P2O3 (Fdd2, No. 43)
functional: GGA-PBEsol
total (electronic + ionic) dielectric constant: 5.0
experiment: P2O3 (P21/m): static permittivity 3.2 (295 K, solid at melting point, slightly impure sample)

PbB2ZrS5O (P1, No. 1)
functional: GGA-PBEsol
total (electronic + ionic) dielectric constant: 25.1

CsMgH2F (P4/mmm, No. 123)
functional: GGA-PBEsol
total (electronic + ionic) dielectric constant: 10.8

CsVOBr2Cl2 (C2, No. 5)
functional: GGA-PBEsol
remark: doubtful
total (electronic + ionic) dielectric constant: 7.4

K6B2As3P (P1, No. 1)
functional: r²SCAN
total (electronic + ionic) dielectric constant: 8.7

SrCaS2 (R-3m)
functional: GGA-PBEsol
total (electronic + ionic) dielectric constant: 11.6

LiNbO2 (P63/mmc), +2% biaxial strain in the (10-10) plane
functional: r2SCAN+D3(BJ)-ATM
total (electronic + ionic) dielectric constant: 16.0

ZnAlInTiO6 (R3)
functional: LDA+U
total (electronic + ionic) dielectric constant: 18.3